According to GGA-PBEsol, ordered Mg0.2Cd0.2Hg0.6S (Imm2) has a volume of 25 Å³ per atom.
At the PET-OMAD-S (machine-learned potential) level, P incorporated on the Se sublattice (P_{Se}) in nickel diselenide (Pa-3) (1 in 16) shows a substitution energy of -0.1 eV.